1. indium silicon oxide glass (In0.92Si0.08O1.54): r2SCAN+rVV10 (remark: a learned potential made the glass) harmonic specific heat at 100 K 0.170 J/g·K, harmonic specific heat at 150 K 0.244 J/g·K, harmonic specific heat at 200 K 0.301 J/g·K, harmonic specific heat at 250 K 0.342 J/g·K, harmonic specific heat at 300 K 0.372 J/g·K, harmonic specific heat at 400 K 0.410 J/g·K
2. Si-O glass (9 at.% O, balance Si, mass density 2.335 g cm⁻³): r2SCAN+rVV10 (remark: a learned potential made the glass) harmonic specific heat at 500 K 0.839 J/g·K, harmonic specific heat at 600 K 0.863 J/g·K
3. amorphous Ni68Si27W5: r²SCAN (remark: a learned potential made the glass; some cells are partly ordered) harmonic specific heat at 500 K 0.422 J/g·K, harmonic specific heat at 600 K 0.428 J/g·K
4. amorphous Si59B41 oxynitride with 52% N: r2SCAN+rVV10 (remark: a learned potential made the glass; the cells have voids) harmonic specific heat at 100 K 0.219 J/g·K, harmonic specific heat at 150 K 0.376 J/g·K, harmonic specific heat at 200 K 0.519 J/g·K, harmonic specific heat at 250 K 0.647 J/g·K, harmonic specific heat at 300 K 0.757 J/g·K, harmonic specific heat at 400 K 0.932 J/g·K
5. amorphous Sr31B28Al23Si18 oxynitride with 42% N: r2SCAN+rVV10 (remark: a learned potential made the glass) harmonic specific heat at 500 K 0.741 J/g·K, harmonic specific heat at 600 K 0.783 J/g·K
6. amorphous Ge20Se48Te32: r2SCAN+rVV10 (remark: a learned potential made the glass) harmonic specific heat at 100 K 0.195 J/g·K, harmonic specific heat at 150 K 0.227 J/g·K, harmonic specific heat at 200 K 0.242 J/g·K, harmonic specific heat at 250 K 0.251 J/g·K, harmonic specific heat at 300 K 0.256 J/g·K, harmonic specific heat at 400 K 0.261 J/g·K
7. tin aluminum oxide glass (Sn0.62Al0.38O1.81): r2SCAN+rVV10 (remark: a learned potential made the glass) harmonic specific heat at 500 K 0.541 J/g·K, harmonic specific heat at 600 K 0.563 J/g·K
8. Ge-Se-As glass (38 at.% Se and 22 at.% As, balance Ge): r2SCAN+rVV10 (remark: a learned potential made the glass) harmonic specific heat at 500 K 0.324 J/g·K, harmonic specific heat at 600 K 0.326 J/g·K
9. Se-S-Ge glass (30 at.% S and 13 at.% Ge, balance Se): r2SCAN+rVV10 (remark: a learned potential made the glass) harmonic specific heat at 100 K 0.246 J/g·K, harmonic specific heat at 150 K 0.300 J/g·K, harmonic specific heat at 200 K 0.331 J/g·K, harmonic specific heat at 250 K 0.349 J/g·K, harmonic specific heat at 300 K 0.360 J/g·K, harmonic specific heat at 400 K 0.372 J/g·K
10. La-Al-O glass (cation ratio La:Al = 65:35): r2SCAN+rVV10 (remark: a learned potential made the glass) harmonic specific heat at 500 K 0.454 J/g·K, harmonic specific heat at 600 K 0.468 J/g·K
11. tantalum niobium aluminum oxide glass (Ta0.68Nb0.18Al0.14O2.36): r2SCAN+rVV10 (remark: a learned potential made the glass) harmonic specific heat at 500 K 0.403 J/g·K, harmonic specific heat at 600 K 0.419 J/g·K
12. an amorphous solid of 25.0% Na2O, 75.0% SiO2 by moles: r2SCAN+rVV10 (remark: a learned potential made the glass) harmonic specific heat at 500 K 1.02 J/g·K, harmonic specific heat at 600 K 1.07 J/g·K
13. titanium barium oxide glass (Ti0.59Ba0.41O1.59): r2SCAN+rVV10 (remark: a learned potential made the glass) harmonic specific heat at 100 K 0.212 J/g·K, harmonic specific heat at 150 K 0.301 J/g·K, harmonic specific heat at 200 K 0.368 J/g·K, harmonic specific heat at 250 K 0.417 J/g·K, harmonic specific heat at 300 K 0.453 J/g·K, harmonic specific heat at 400 K 0.500 J/g·K
14. amorphous Ta58Si19Ti16Hf7 oxide: r2SCAN+rVV10 (remark: a learned potential made the glass) harmonic specific heat at 500 K 0.423 J/g·K, harmonic specific heat at 600 K 0.440 J/g·K
15. Se-Te-Ge glass (10 at.% Te and 5 at.% Ge, balance Se): r2SCAN+rVV10 (remark: a learned potential made the glass) harmonic specific heat at 100 K 0.220 J/g·K, harmonic specific heat at 150 K 0.255 J/g·K, harmonic specific heat at 200 K 0.272 J/g·K, harmonic specific heat at 250 K 0.280 J/g·K, harmonic specific heat at 300 K 0.286 J/g·K, harmonic specific heat at 400 K 0.291 J/g·K
16. Sb-Se-Ge glass (30 at.% Se and 13 at.% Ge, balance Sb): r2SCAN+rVV10 (remark: a learned potential made the glass) harmonic specific heat at 500 K 0.240 J/g·K, harmonic specific heat at 600 K 0.241 J/g·K
17. non-crystalline W-Ti-Al (19 at.% Ti and 18 at.% Al, balance W): r²SCAN (remark: a learned potential made the glass; some cells are partly ordered) harmonic specific heat at 500 K 0.187 J/g·K, harmonic specific heat at 600 K 0.189 J/g·K
18. indium hafnium gallium oxide glass (In0.75Hf0.2Ga0.05O1.6): r2SCAN+rVV10 (remark: a learned potential made the glass) harmonic specific heat at 500 K 0.391 J/g·K, harmonic specific heat at 600 K 0.402 J/g·K
19. Zr-Si-N glass (29 at.% Si and 20 at.% N, balance Zr): r²SCAN (remark: a learned potential made the glass) harmonic specific heat at 500 K 0.410 J/g·K, harmonic specific heat at 600 K 0.417 J/g·K
20. amorphous B39N27H23Si11 at 2.801 g/cm³: r2SCAN+rVV10 (remark: a learned potential made the glass; the glass is under strong stress) harmonic specific heat at 100 K 0.142 J/g·K, harmonic specific heat at 150 K 0.312 J/g·K, harmonic specific heat at 200 K 0.501 J/g·K, harmonic specific heat at 250 K 0.690 J/g·K, harmonic specific heat at 300 K 0.867 J/g·K, harmonic specific heat at 400 K 1.16 J/g·K
21. silicon aluminum titanium oxide glass (Si0.5Al0.25Ti0.25O1.875): r2SCAN+rVV10 (remark: a learned potential made the glass) harmonic specific heat at 100 K 0.260 J/g·K, harmonic specific heat at 150 K 0.411 J/g·K, harmonic specific heat at 200 K 0.537 J/g·K, harmonic specific heat at 250 K 0.641 J/g·K, harmonic specific heat at 300 K 0.725 J/g·K, harmonic specific heat at 400 K 0.848 J/g·K
22. aluminum titanium oxide glass (Al0.6Ti0.4O1.7): r2SCAN+rVV10 (remark: a learned potential made the glass) harmonic specific heat at 500 K 0.916 J/g·K, harmonic specific heat at 600 K 0.959 J/g·K
23. non-crystalline Fe-Co-B (38 at.% Co and 12 at.% B, balance Fe): r²SCAN (remark: a learned potential made the glass) harmonic specific heat at 500 K 0.461 J/g·K, harmonic specific heat at 600 K 0.468 J/g·K
24. tantalum hafnium lanthanum niobium oxide glass (Ta0.48Hf0.26La0.15Nb0.11O2.22): r2SCAN+rVV10 (remark: a learned potential made the glass) harmonic specific heat at 500 K 0.357 J/g·K, harmonic specific heat at 600 K 0.370 J/g·K
25. SiZrON glass (38.9 at.% Si, 2.9 at.% Zr, 7.6 at.% O and 50.7 at.% N): r2SCAN+rVV10 (remark: a learned potential made the glass) harmonic specific heat at 100 K 0.161 J/g·K, harmonic specific heat at 150 K 0.300 J/g·K, harmonic specific heat at 200 K 0.430 J/g·K, harmonic specific heat at 250 K 0.545 J/g·K, harmonic specific heat at 300 K 0.642 J/g·K, harmonic specific heat at 400 K 0.787 J/g·K
26. As-Ge-S-Se glass (27 at.% Ge, 26 at.% S and 20 at.% Se, balance As): r2SCAN+rVV10 (remark: a learned potential made the glass) harmonic specific heat at 100 K 0.237 J/g·K, harmonic specific heat at 150 K 0.297 J/g·K, harmonic specific heat at 200 K 0.330 J/g·K, harmonic specific heat at 250 K 0.349 J/g·K, harmonic specific heat at 300 K 0.360 J/g·K, harmonic specific heat at 400 K 0.373 J/g·K
27. non-crystalline W-Ni (24 at.% Ni, balance W): r²SCAN (remark: a learned potential made the glass; some cells are partly ordered) harmonic specific heat at 500 K 0.159 J/g·K, harmonic specific heat at 600 K 0.160 J/g·K
28. C:H glass (44 at.% H, mass density 2.308 g cm⁻³): r2SCAN+rVV10 (remark: a learned potential made the glass; the glass is under strong stress) harmonic specific heat at 100 K 0.130 J/g·K, harmonic specific heat at 150 K 0.285 J/g·K, harmonic specific heat at 200 K 0.464 J/g·K, harmonic specific heat at 250 K 0.658 J/g·K, harmonic specific heat at 300 K 0.863 J/g·K, harmonic specific heat at 400 K 1.26 J/g·K
29. tin indium zinc gallium oxide glass (Sn0.57In0.22Zn0.11Ga0.1O1.73): r2SCAN+rVV10 (remark: a learned potential made the glass) harmonic specific heat at 500 K 0.453 J/g·K, harmonic specific heat at 600 K 0.468 J/g·K
30. Sb-Te glass (44 at.% Te, balance Sb): r2SCAN+rVV10 (remark: a learned potential made the glass) harmonic specific heat at 100 K 0.170 J/g·K, harmonic specific heat at 150 K 0.185 J/g·K, harmonic specific heat at 200 K 0.192 J/g·K, harmonic specific heat at 250 K 0.195 J/g·K, harmonic specific heat at 300 K 0.197 J/g·K, harmonic specific heat at 400 K 0.198 J/g·K
31. non-crystalline Co-Fe-Nb-P (30 at.% Fe, 11 at.% Nb and 11 at.% P, balance Co): r²SCAN (remark: a learned potential made the glass) harmonic specific heat at 100 K 0.230 J/g·K, harmonic specific heat at 150 K 0.311 J/g·K, harmonic specific heat at 200 K 0.352 J/g·K, harmonic specific heat at 250 K 0.375 J/g·K, harmonic specific heat at 300 K 0.389 J/g·K, harmonic specific heat at 400 K 0.404 J/g·K
32. SiBaON glass (38.9 at.% Si, 2.9 at.% Ba, 13.4 at.% O and 44.8 at.% N): r2SCAN+rVV10 (remark: a learned potential made the glass) harmonic specific heat at 500 K 0.829 J/g·K, harmonic specific heat at 600 K 0.887 J/g·K